Simulation summary

rev-vdW-DF2 gives interstitial phosphorus just below the Co/Si-terminated (110) surface of CoSi2 (P coverage of 1.2 atoms/nm², most favorable site at most 2.15 Å beneath the surface) a vibrational frequency of P in the fixed host (lowest of three modes) of 302 cm⁻¹, a vibrational frequency of P in the fixed host (middle of three modes) of 313 cm⁻¹ and a vibrational frequency of P in the fixed host (highest of three modes) of 354 cm⁻¹. rev-vdW-DF2 gives the band of the Ga-O stretch of OH bonded to Ga (the higher in wavenumber of 2 such; one mode per cell) at the reacting site before the step O-H* + O-AlMe2* → (O)2AlMe* + CH4 (earlier: AlMe3 monomer binds at O-H and loses Me as CH4) on amorphous InGaZnO4 with 6.9 OH/nm² (simulation cell of 1.2 nm²) (remark: such values missed their lab check in r2SCAN+rVV10; one small patch, and a learned potential made the glass) a harmonic wavenumber of 641 cm-1. optB88-vdW//rev-vdW-DF2 predicts that N2O* on hfac-precovered Ir(111) (1.9 hfac/nm²) (1.61 nm² cell, hfac: hexafluoroacetylacetonate) (remark: the same calculation in rev-vdW-DF2 missed its lab check on clean surfaces; the clean surface's cell may differ in width) has a change in adsorption energy from the clean surface (positive if weaker) of 0.12 eV. r²SCAN+rVV10 gives the ligand transfer O* + WOF4 → O-WOF3* + F*, which hands F to a top Hf atom (originally bonded to 6 O) on bare m-HfO2(-111) surface (cell area 1.31 nm²) (remark: not checked against measurements; a higher saddle may lie on the way; the saddle covers only part of the step; the saddle may be that of another motion) an activation barrier (from the adsorbed state) of 0.44 eV, a transition-state energy (relative to the separated reactants) of -2.90 eV and a reverse barrier of 0.17 eV. LC-ωPBE-D3(BJ)/SMD//B3LYP-D4 predicts that aqueous-phase Si-N cleavage by HF + H3PO4 in Si(NH2)F2-NHSiH3 (SiN cluster model) (reactants plus 3 explicit H2O, preformed etchant complex conc. 1 M, associative mechanism) (remark: this method missed its lab check) has a Gibbs energy of the reactant complex relative to the separated reactants (25 °C) of 32.3 kJ/mol, a Gibbs energy of the first intermediate relative to the separated reactants (adduct, 25 °C) of -41.3 kJ/mol, a Gibbs energy of the second transition state relative to the separated reactants (Si-F forms and 2 H transfers, 25 °C) of 0.2 kJ/mol, a Gibbs energy of the second intermediate relative to the separated reactants (adduct, 25 °C) of -35.4 kJ/mol, a Gibbs energy of the third transition state relative to the separated reactants (2 H transfers, 25 °C) of -34.2 kJ/mol and a Gibbs energy of the third intermediate relative to the separated reactants (adduct, 25 °C) of -105.8 kJ/mol. DD-PBE0 on HSE06 geometries gives a tantalum-for-zirconium substitution complexed with a gallium-for-zirconium substitution in monoclinic ZrO2 (charge +1, spin 1/2, about C1 symmetry, nucleus: O with 1 Ga at 2.15 Å and 2 Zr at 2.27 to 2.30 Å, with the most spin) (remark: a lower, rearranged state exists) an isotropic ¹⁷O hyperfine coupling a of -45.1 MHz, an axial ¹⁷O hyperfine coupling b (A∥ = a + 2b) of -127 MHz, a quadrupole coupling eQVzz/h of ¹⁷O of -14.2 MHz and a net spin on the atom (in its Voronoi cell) of 0.871 electrons. PBEsol predicts that ordered Ca-for-W substitution (1 per 16 W sites) in W (space group Im-3m) (neutral W15Ca supercell, space group Pm-3m, uniaxial tension along [100], transverse stresses relaxed) (remark: not checked against measurements; earlier instabilities weren't tested) has an ideal tensile strength (first peak of the true stress) of 26.7 GPa, an engineering tensile strain at the peak stress of 13.9 % and a change in the ideal tensile strength from the pure host's of -10.6 %. HSE06 gives amorphous indium gallium zinc oxide (In:Ga:Zn = 10:1:1 in atomic ratio) with interstitial chlorine (for EF at the CB minimum and ½Cl2 as the reservoir, at the position where Cl settles at charge -1 as chloride, with bond distances to In of 2.64, 2.72 and 2.94 Å) (remark: a learned potential made the glass; not checked against measurements; one site in one model; includes a lasting rearrangement of the glass) a formation energy (charge -1) of -0.66 eV. DD-PBE0 on HSE06 geometries predicts that a boron-for-silicon substitution complexed with a boron-for-carbon substitution in β-SiC (3C polytype, charge -1, spin 1/2, about C3v symmetry, nucleus: Si with 3 C at 1.89 to 1.92 Å and 1 B at 1.93 Å, 1.93 Å from the atom with the most spin, mean of 3 alike) (remark: the isotropic part lacks core polarization) has an isotropic ²⁹Si hyperfine coupling a of 10.5 MHz and an axial ²⁹Si hyperfine coupling b (A∥ = a + 2b) of -1.42 MHz. rev-vdW-DF2 predicts that the surface reaction CH3Br* → CH3* + Br* over ZrSi2(021), Si-terminated, axes c < a < b has a C-Br distance in the transition state (breaking bond) of 2.67 Å, a magnitude of the transition state's imaginary frequency (rigid slab) of 240 cm-1, a net Bader charge on the adsorbate in the transition state of -0.54 e and a zero-point correction to the forward barrier of -0.09 eV. r²SCAN-D4/SMD//B3LYP-D4 predicts that aqueous-phase rupture of the Si–O linkage by the HF2⁻ ion in tin silicate modeled as the cluster SiF3-OSn(OH)3 (associative pathway, 3 additional explicit waters, etchant concentration 1 mol/L) (remark: this method missed its lab check; the change with temperature is unreliable; another path, with a much lower barrier, may be taken instead; the metal has fewer neighbors than in many solids, so may react far more easily than its film; the metal may hold too few waters; forms with a further bridge, which can be much lower, were left out) has a log10 of the Eyring rate per bond in s⁻¹ (80 °C, 1 mol/L of etchant) of 8.8. PBEsol gives wurtzite AlN with Mg on 6.25% of the cation sites and W on 2.08% of the cation sites (stress-free, one quasi-random Al44Mg3WN48 cell, uniform polarization reversal through the layered hexagonal structure) (remark: not checked against measurements) a switching barrier of 149.5 meV per formula unit, an energy of the reversed state relative to the start, with the dopants left in place of -5.0 meV per formula unit and a spontaneous polarization (half the charge switched along c) of 130.6 μC/cm². rev-vdW-DF2//r²SCAN+rVV10 gives the rearranged hydroxylated (OH-terminated) hexagonal La2O3(0001) surface at an adsorbed HF coverage of 5.0 nm⁻² (cell area 1.20 nm²) (remark: a rebuilt layer, which a real surface needn't reach) a shift of the vacuum level from the unmodified surface (against the potential deep in the slab) of 0.83 eV. HISS predicts that Mn on Ga's site in zinc-blende GaP (space group F-43m) (net spin 4 μB at charge 0 and 5 μB at charge -1) (remark: such values missed their lab check) has a vertical emission energy if radiative (electron capture at charge 0) of 2.16 eV and a vertical photoionization energy (hole release from charge 0) of 0.38 eV. optB88-vdW//rev-vdW-DF2 predicts that the reaction CuCl* + H* → Cu* + HCl* on Al-terminated θ-CuAl2(001) precovered with 19.2 H per nm² (A = 1.46 nm²) (remark: the same calculation in rev-vdW-DF2 missed its lab check on clean surfaces' barriers; the surface itself rearranges; the layer rearranges into a higher form than its reference, and a lower one may exist; the clean surface's value is doubtful) has an energy of the transition state less that on the clean surface, both relative to the gas of 0.41 eV. PBEsol ΔSCF on r²SCAN+rVV10 geometries predicts that a surface Ta atom (bonded to 5 N, and to N of the adsorbate; 0.3 Å below the adsorbate-free surface's top heavy atom; Ta-N 2.21 to 2.48 Å, Ta-adsorbate N 1.99 Å; one of 2 alike) beside reacted W(NtBu)2(NMe2)2 (split into C10H24N3W (on N and Ta) and C2H6N (on Ta)) on clean (100) facet of the cubic polymorph of TaN (distorted structure) (coverage = 0.65/nm2) (remark: its lab check passed, but had no case like this; the thin slab distorts; the surface is metastable, as it has a lower form; the slab is probably too thin, so it may be 0.4 eV off; other products may be lower) has a core-level Ta 4f7/2 binding-energy shift (relative to the substrate's own line) of 0.00 eV. HSE06 (partly with r²SCAN force constants) + T-matrix and Boltzmann transport gives a rhenium-for-gallium substitution in wurtzite GaN (orientation-averaged, defect charge +2, spin moment 2 μB, concentration 1·10²⁰ cm⁻³, neglecting scattering by free electrons and holes) (remark: the same calculation in r2SCAN missed its lab check on dopants that give free carriers; the defect's scattering is probably a little low; leaves out scattering by the defect's spin or reorientation; from a small supercell, whose images affect the defect strongly) a lattice thermal conductivity at 300 K (free paths limited by boundaries to 20 nm) of 15.2 W/(m K), a lattice thermal conductivity at 300 K (free paths limited by boundaries to 100 nm) of 29.4 W/(m K) and a lattice thermal conductivity at 300 K (free paths limited by boundaries to 1000 nm) of 48.9 W/(m K). r²SCAN+rVV10 predicts that GaN:Mg,Hf (16.7 and 16.7 cat%, respectively), layered hexagonal structure with the layers fixed flat (epitaxial constraint: wurtzite-phase (0001), biaxial strain -2%, single quasirandom configuration, Ga32Mg8Hf8N48) has a mean Bader charge of Ga of 1.67 e, a mean Bader charge of Mg of 1.70 e, a mean Bader charge of Hf of 2.33 e and a mean Bader charge of N of -1.78 e. r²SCAN gives O-site F in amorphous In-Ga mixed oxide ([In]:[Ga] = 1:5) (O site originally coordinated by two Ga (1.84, 1.87 Å) and one In (2.09 Å), Fermi level at the CBM, referenced to ½F2 and ½O2) (remark: a learned potential made the glass; not checked against measurements; one site in one model; includes a lasting rearrangement of the glass) a formation energy (charge +1) of -1.06 eV. r²SCAN ΔSCF on r²SCAN+rVV10 geometries predicts that a C atom (in C5H5Ni; bonded to H, 2 C and Ni; one of 5 alike) of reacted NiCp2 (split into C5H5Ni (on N) and C5H5 (on Ti)) on clean TiN(100) slab (coverage = 0.86/nm2) (remark: not checked against measurements; other products may be lower) has a core-level C 1s binding-energy shift (relative to C bonded to 4 H in gaseous CH4, after adding the adsorbate-free surface's work function) of -3.24 eV, an initial-state part of the C 1s shift (relative to C bonded to 4 H in gaseous CH4, after adding the adsorbate-free surface's work function) of 0.40 eV and a final-state (screening) part of the C 1s shift (relative to C bonded to 4 H in gaseous CH4, after adding the adsorbate-free surface's work function) of -3.64 eV. HISS predicts that a Ge vacancy near the SiO2/relaxed Si0.25Ge0.75(001) interface (4.7 Å deep in Si0.25Ge0.75 from interface 2, site coordinated by 3 Ge and 1 Si) (remark: one site in one model; one charge is only metastable; a nearby site is lower; a lower state of another sort isn't counted; includes a wider rearrangement of the stack; the carrier is trapped on other atoms nearby; the same calculation in HSE06 missed its lab check) has a transition level above valence band of Si0.25Ge0.75 (+1/0) of -0.10 eV. r²SCAN+rVV10 predicts that a bilayer of ZrSSe (S-Zr-Se from the bottom) on PtSe2 with its upper layer shifted 5/12 of the cell's long diagonal from AbC CaB stacking (sites lettered from the bottom, anions in capitals, strained to a common lattice, AbC AbC is at 1/3) (remark: not checked against measurements) has an energy relative to AbC AbC stacking of 13.03 meV per unit cell, an interlayer spacing between the facing atomic planes of 3.076 Å and an electrostatic potential step (vacuum above minus below) of -51.4 mV. PBEsol on r²SCAN+rVV10 geometries predicts that a free-standing (101) film of 6 cation layers cut from anatase (I41/amd) TiO2 (2×1 cell, bare, doped with 1 Be for Ti and 1 O vacancy per 39 Å² cell, dopants in the middle layers) (remark: not checked against measurements) has a solution energy (taking up wurtzite BeO and giving off rutile TiO2) of 2.170 eV per Be and a magnitude of the change on doping in the vacuum-level step of 0.18 eV. DD-r²SCAN predicts that a phosphorus-for-silicon substitution complexed with a fluorine-for-oxygen substitution in HfSiO4 (space group I41/amd) (energetically preferred configuration in each charge state) (remark: the pair may not be bound; not checked against measurements) has a transition level above valence band (+2/0) of 4.70 eV, a pressure coefficient of the transition level's height above the valence band (+2/0) of 3 meV/GPa and a pressure coefficient of the transition level's depth below the conduction band (+2/0) of 21 meV/GPa. HSE06 ΔSCF on r²SCAN+rVV10 geometries predicts that a B atom (bonded to 3 C, and to O of the surface) of intact adsorbed BMe3 on clean α-Al2O3(0001) surface (coverage = 0.73/nm2) (remark: its lab check passed, but had no case like this) has a core-level B 1s binding energy (from the vacuum level of the adsorbate-free surface, calibrated to one measured line) of 194.98 eV. B3LYP-D4/C-PCM predicts that the first transition state in the aqueous oxidation of the Si-Si bond of SiF3-SiH(SiH3)2 (a cluster model of silicon) by peracetic acid (3 further explicit waters, etchant at 1 mol/L, multistep oxidation; at this point: Si-O forms and H transfer) has a Si-Si distance (bond to the leaving group) of 2.332 Å, a magnitude of the imaginary frequency of 372 cm-1, a Si-O distance (forming bond) of 2.130 Å and an angle between the forming bond and the bond to the leaving group of 88 degrees. r²SCAN+rVV10 gives the etch step *GaCl + HCl(g) → *GaCl-Cl + H (on 1 As), where Cl is shared with In (HCl splitting its H-Cl bond; once the site has reacted with 1 HCl) on unpassivated In0.5Ga0.5As(110) surface (in-plane cell area of 1.46 nm²) (remark: its k-points omit Γ, so the gap may be too wide; the alloy is an ordered stand-in) a highest occupied level of the slab (before the step, relative to vacuum) of -5.61 eV and a lowest unoccupied level of the slab (before the step, relative to vacuum) of -3.96 eV. HSE06 on r²SCAN geometries predicts that heavily doped CdTe (F-43m) with 6.25% substitution of Te by Br ([Br] = 9.0×10²⁰ cm⁻³) (periodic impurity array (q = 0), undoped r2SCAN+rVV10 latt. params., w/o SOC) (remark: this method missed its lab check) has a theoretical change in the band gap (undoped host with as many electrons in jellium) of -0.076 eV. HSE06 on r²SCAN geometries predicts that an O atom (bonded to 1 Ga and 3 Zn; 2.76 Å from the defect) at interstitial H (charge -1; as a hydroxyl; nearest metals Zn at 2.3 Å, Zn at 2.3 Å, Zn at 2.4 Å, Zn at 2.6 Å and Zn at 2.9 Å) in amorphous Ga-Zn mixed oxide with a molar Ga-to-Zn ratio of 1:5 (remark: such values missed their lab check; a learned potential made the glass; it may ionize in a larger cell; metals trap two of the electrons, and in HSE06 such forms are almost never as stable as charge +1; includes a lasting rearrangement of the glass) has a quadrupole coupling C_Q of ¹⁷O of -3.58 MHz. r²SCAN+rVV10 gives Cl-terminated Ge(100)-(2×1), one Cl per dimer atom, after substituting F for 1.6 Cl per nm² (cell area 1.28 nm²) (remark: this method missed its lab check on level shifts) a highest occupied level of the slab's upper half (relative to vacuum) of -6.55 eV and a lowest unoccupied level of the slab's upper half (relative to vacuum) of -5.21 eV. HSE06 ΔSCF predicts that an O atom (bonded to 3 Si at 1.77 to 1.93 Å; 2.6 Å from the defect's centre; 0.6 Å into the Si from the interface) at interstitial H (charge +1; 0.1 Å into the Si from the interface) in a stack of Si4O5N2/Si(001) stack (remark: atoms' shifts narrowly missed their lab check; one small model of the interface; includes a wider rearrangement of the stack; atoms move off their sites; includes this model's interface dipole) has a core-level O 1s binding-energy shift (relative to the mean line inside the amorphous Si4O5N2 without the defect) of 1.17 eV. r²SCAN+rVV10 gives a loss peak (mostly the Si-O stretch of O bonded to Mo and Si) in the infrared difference spectrum (after less before, reacting groups only, field normal to the surface, 20 cm-1 line width) of the step O-Mo(NMe2)3* → O-MoH(NMe2)2* + MeN=CH2 (earlier: Mo(NMe2)4 binds at O-H and loses NMe2 as HNMe2) on α-cristobalite SiO2(101) with 4.9 single silanols per nm² (1.6 nm² cell) (remark: not checked against measurements; the product may have lower forms) an infrared intensity lost (per cell, as that of one line of the same height) of 330 km/mol.